DFT results

According to LDA, ZrO2:Y (Pca2₁, 6.25% cation-site substitution, 1.56% of O sites vacant for charge balance) ((001)-oriented film at -1% epitaxial strain, biaxial, one Zr30Y2O63 special quasirandom structure, uniform switching in which polar layers become spacers and vice versa) (remark: not checked against measurements) has a polarization reversal barrier of 30.1 meV per formula unit, an energy of the switched state referenced to the as-built state, dopants staying on the same sites of 20.3 meV per formula unit and a c-axis spontaneous polarization, half the polarization change on switching of 51.7 μC cm⁻². According to r2SCAN+rVV10, the reaction Si-O + HBr → Si-Br + H-O of one molecule with one Si-O bond in vitreous SiO2 (after reaction at a typical 1.61 Å bond between the Si under attack (4 O neighbors) and the leaving O (2 Si neighbors, bond angle 158°)) (remark: a learned potential made the glass) has a distance between the attacked Si and the leaving O of 3.34 Å, a distance between the attacked Si and the Br of the molecule of 2.22 Å, a distance d(Br–H) between the molecule's Br and the H being transferred of 2.36 Å and an O(leaving)–H(transferred) distance of 0.96 Å. According to HSE06 on r2SCAN+rVV10 geometries, a slab model of the orthorhombic Pca21 Hf0.5Zr0.5O2 (001) surface (free-standing, 6 cation layers) (polar axis c, Hf and Zr in alternate planes, with 2 × (O added as a peroxide) on each face per 26 Å² cell, faces named by its polarization as cut) (remark: not checked against measurements; the film left that phase as it relaxed, and what it became depends on the search) has a slab energy in excess of the bulk crystal and free O2 at 0 K, divided by the total area of both surfaces of 2.018 J m-2, a formation energy relative to monoclinic P21/c bulk and gas-phase O2 at 0 K of 622.2 meV per cation and a ΔE_vac (P+ surface minus P− surface) of -1.14 eV. According to LDA, Gd–Sc co-doped polar o-phase HfO2 (Pca2_1) with Gd on 6.25% and Sc on 6.25% of cation sites, compensated by vacancies on 3.12% of O sites (mechanically free, single SQS configuration Hf28Gd2Sc2O62, uniform polarization flip, spacer layers turn polar and polar layers turn into spacers) (remark: not checked against measurements) has a polarization reversal barrier of 39.3 meV per formula unit, an energy of the switched state referenced to the as-built state, dopants staying on the same sites of 18.0 meV per formula unit and a c-axis spontaneous polarization, half the polarization change on switching of 46.8 μC cm⁻². At the RPBE//rev-vdW-DF2 level, atomic fluorine adsorbed as a layer on W(110) (surface cell area 1.14 nm²) shows an average formation energy per adsorbate at a coverage of 16.7 nm⁻², relative to gas-phase F2 of -3.28 eV, an average formation energy per adsorbate at a coverage of 17.6 nm⁻², relative to gas-phase F2 of -3.23 eV and an average formation energy per adsorbate at a coverage of 19.3 nm⁻², relative to gas-phase F2 of -2.98 eV. At the rev-vdW-DF2 level, AlH(CH3)(ads) → Al(CH3)(ads) + H(ads) on Al-terminated θ-phase CuAl2(001) (remark: this method missed its lab check; the surface itself rearranges) shows an E_a from the adsorbed reactant of 0.50 eV. According to rev-vdW-DF2, SiH3 adsorbed on Rh(111) with an Cl precoverage of 4.0 nm⁻² (surface cell area 1.01 nm²) (remark: an adsorbed state may be short-lived) has a minimum bond length from adsorbed-species silicon to surface rhodium of 2.29 Å, a minimum bond length from adsorbed-species hydrogen to surface rhodium of 1.63 Å and a length of the longest Si-H bond within the adsorbed species of 1.90 Å. At the ωB97M-V/SMD//B3LYP-D4 with no outer waters level, the neutral complex [Cu(C3H6NO3)(H2O)2] in water (distorted seesaw, singlet, ligand bound by 1 alcohol OH and 1 amine N, protonated at coordinated alcohol O; ligand, in any protonation state: L-serinate) (remark: a structure keeps a stray imaginary mode) shows a Cu–ligand Wiberg bond order (amine N donor) of 0.24, a Wiberg bond order from Cu to the ligand's alcohol OH of 0.04, a lowest Cu–OH2 Wiberg bond index of 0.06 and a largest Wiberg index between copper and any aqua ligand of 0.17. At the rev-vdW-DF2//r2SCAN+rVV10 level, SiBr4 adsorbed on amorphous Al2O3 with 7.2 OH per nm² (coverage 0.90 per nm², reacted: split into SiOHBr3 (with OH from the surface, unbound) and Br (on Al), 1 Br-Si bond opened) (remark: not checked against measurements; one small patch, and a learned potential made the glass; the surface is metastable, as it has a lower form; other products may be lower) shows an energy change on reactive adsorption of the gas-phase molecule (negative if exothermic) of -1.47 eV. According to LDA, polar orthorhombic (Pca21) Hf0.5Zr0.5O2 with S on 3.12% of the anion sites (zero stress, single Hf16Zr16O62S2 SQS, homogeneous polarization switching via the tetragonal phase) (remark: the same calculation in r2SCAN+rVV10 missed its lab check; the tetragonal structure is distorted; real films switch at far lower fields) has an E_c (intrinsic, max. path slope, forward) of 16.1 MV/cm and an intrinsic E_c from the steepest slope of the path (backward) of 16.9 MV/cm. At the DD-PBE0 level, an O vacancy in amorphous InGaZnO4 (cooled at 3 K/ps) (168-atom sample no. 2) (remark: a learned potential made the glass; not checked against measurements) shows a (+2/0) charge transition level below the conduction band minimum, between the most stable site of each charge state of 0.11 eV. According to HSE06, interstitial Co in monoclinic HfO2 (space group P21/c) (charge +1, spin 1, about Ci symmetry, nucleus: Hf with 7 O at 2.03 to 2.27 Å, 4.7 Å from the atom with the most spin, mean of 2 alike) (remark: hardly checked against measurements for such a metal; the isotropic part lacks core polarization) has a ¹⁷⁷Hf principal hyperfine coupling constant (smallest in magnitude) of 1.06 MHz, an intermediate-magnitude principal value of the ¹⁷⁷Hf hyperfine tensor of 1.08 MHz and a hafnium-177 hyperfine interaction tensor eigenvalue farthest from zero of 1.56 MHz. At the transition-state theory on r2SCAN+rVV10 (no better than guessing on published processes) level, the initial uptake of tetrakis(dimethylamido)hafnium after the inhibitor acetylacetone (enol) (100 Pa; a full layer wherever it stays) on clean Mo(110) surface versus an a-HfO2 surface with 6.7 OH groups per nm² (gas-phase precursor at a pressure of 10 Pa) (remark: this method missed its lab check on sticking probabilities; first steps on ideal surfaces, not a film's selectivity; one patch of a glass that a learned potential made; the limits are for a further step that takes 1 s or no time; this approach missed its lab check on selectivity; uptake on HfO2 may be too low; uptake on Mo(110) may be too high) shows a minimum log10 ratio of the uptake rate on Mo(110) to that on HfO2 at 150 °C of -13.5, a minimum log10 ratio of the uptake rate on Mo(110) to that on HfO2 at 250 °C of -10.9, a minimum log10 ratio of the uptake rate on Mo(110) to that on HfO2 at 350 °C of -9.1, an upper bound for the uptake rate on Mo(110) relative to that on HfO2, as log10, at 150 °C of -6.7, an upper bound for the uptake rate on Mo(110) relative to that on HfO2, as log10, at 250 °C of -2.6 and an upper bound for the uptake rate on Mo(110) relative to that on HfO2, as log10, at 350 °C of -0.2. According to DLPNO-CCSD(T)/CBS//B3LYP-D4 plus ωB97M-V/SMD solvation, the cleavage of the Si–Ge bond by aqueous OH⁻ in the SiH2(GeH3)-GeH3 cluster model of SiGe (3 added explicit waters, c(etchant) = 1 mol/L, along the associative path) (remark: this method missed its lab check; no saddle was found, so a constrained structure stands in for it; in ωB97M-V/SMD it lies below a neighboring minimum, so is no barrier from that side) has a free energy of the second transition state (Si–Ge bond breaking) relative to the isolated reactants at 25 °C of 28.6 kJ mol⁻¹. According to PBEsol, Hf0.5Zr0.5O2:Y (Pca2₁, 6.25% cation-site substitution, 1.56% of O sites vacant for charge balance) (coherent with the (001) plane of the polar phase at +3% biaxial strain, in its own most stable orientation, one SQS supercell (Hf15Zr15Y2O63)) (remark: not checked against measurements) has a film energy relative to the polar orthorhombic phase (Pca2_1) film of -23.2 meV per formula unit. According to transition-state theory on r2SCAN+rVV10, the reaction Hf(NMe2)4 → C8H23HfN4* + H* (by C-H scission; Hf(NMe2)4 = tetrakis(dimethylamido)hafnium) at a full inhibitor layer of ethanol (bound by EtOH → C2H5O* + ½ H2; 5.7 per nm²) on bare Ru(0001) (1.57 nm² cell, gas at 10 Pa) (remark: not checked against measurements; assumes that the H is carried off; the inhibitors move aside, over an unknown barrier; with estimated vibrations) has a log10 of the net rate per site in s⁻¹ at 150 °C, for this reaction in the absence of competing ones of -15.9, a log10 of the net rate per site in s⁻¹ at 250 °C, for this reaction in the absence of competing ones of -14.1 and a log10 of the net rate per site in s⁻¹ at 350 °C, for this reaction in the absence of competing ones of -12.9. At the HSE06-D3(BJ)//r2SCAN+rVV10 level, the etch step (*Si)2(*SiH)SiBr + HCl(g) → (*Si)2SiBrCl + *SiH2 (HCl breaking the Si-Si dimer bond) on hydrogen-passivated Si(100)-2×1 surface with one hydrogen atom on each dimer atom (1.18 nm² surface cell) (remark: its k-points omit Γ, so the gap may be too wide) shows a calculated initial thin-slab band gap including surface states of 2.10 eV, a slab HOMO energy vs. vacuum before the reaction step of -5.72 eV, a slab conduction band minimum (CBM) including surface states, relative to vacuum, before reaction of -3.61 eV, a calculated electronic band gap of the thin slab model at the end of the step, including surface states, with any evolved gas removed of 2.16 eV, a vacuum-referenced energy of the slab's highest occupied state after reaction and desorption of any volatile product of -5.69 eV and a lowest unoccupied eigenvalue of the reacted slab, referenced to the vacuum level, with no gas-phase products present of -3.53 eV. At the r²SCAN level, an O atom (bonded to 4 In; 3.70 Å from the defect) at an O vacancy (charge +2; the missing O was bonded to 4 In; nearest metals In at 2.2 Å, In at 2.5 Å, In at 2.6 Å, In at 2.6 Å and In at 3.7 Å) in amorphous 10:1:1 indium-gallium-zinc oxide (remark: not checked against measurements; a learned potential made the glass; without the cell's charged background, about 0.2 eV higher per unit of positive charge; with the core hole its sign may differ) shows an initial-state O 1s binding energy relative to the average for oxygen in the defect-free film of 0.59 eV and an O 1s binding energy shift without final-state effects, relative to the same atom in the absence of the defect of 0.18 eV. At the r2SCAN+rVV10 level, one Y atom on free-standing monolayer 1H-WS2 with two S vacancies, one in each face and as close as they can be (at the transition state for passing through) shows an energy penalty for distorting the sheet of 7.47 eV. According to r2SCAN+rVV10//rev-vdW-DF2, the bond scission of adsorbed CCCCC that gives CCC* and C2* on Si-terminated C54-type TiSi2(111) (remark: the same calculation in rev-vdW-DF2 missed its lab check; the surface itself rearranges; a much lower path may exist) has an E_a from the adsorbed reactant of 1.38 eV. According to PBE0-D3(BJ), the gas-phase reaction Te(NHMe)2 → TeH(NHMe) + HN=CH2 (remark: not checked against measurements) has an enthalpy of activation at 298 K (one step) of 186.9 kJ mol⁻¹ and a one-step activation entropy at 298 K and 1 bar of -1 J/(mol K). According to scalar-relativistic r2SCAN, an isolated neutral Sb–Ta atom pair (lowest state found, φ defined by V(r) = (Z_1Z_2e²/4πε_0r)φ(r)) (remark: not checked against measurements; lacks spin-orbit coupling, which matters here) has a screening function of the repulsive pair potential at 1.1 Å of 0.00382, a screening function of the repulsive pair potential at 1.2 Å of 0.00274, a screening function of the repulsive pair potential at 1.3 Å of 0.00197, a screening function of the repulsive pair potential at 1.4 Å of 0.00139, a screening function of the repulsive pair potential at 1.5 Å of 0.000980 and a screening function of the repulsive pair potential at 1.6 Å of 0.000680. According to DD-RSH-CAM + a hydrogenic model with r2SCAN's band mass, interstitial Au in alpha-SnO (space group P4/nmm) (remark: an unsure finite-size correction; a lower state may be missing; spin-orbit coupling matters here, and is left out; less sure for a partly filled d or f shell; the host's gap may be too wide; this method missed its lab check) has an E(+1/0) - E_VBM of 0.49 eV and a donor ionization energy (+1/0) of 0.01 eV. According to harmonic transition-state theory on r2SCAN+rVV10//rev-vdW-DF2, SiF2CH3(ads) → CH3(ads) + SiF2(ads) on TaSi2(10-12) with Si termination (remark: the same calculation in rev-vdW-DF2 missed its lab check on barriers) has a base-10 logarithm of the forward reaction rate constant in s⁻¹ at 200 °C of 5.2, a base-10 logarithm of the forward reaction rate constant in s⁻¹ at 300 °C of 6.4, a base-10 logarithm of the forward reaction rate constant in s⁻¹ at 400 °C of 7.3 and a log10 of the reverse rate constant in s⁻¹ at 300 °C, per site at unit coverages of 7.6.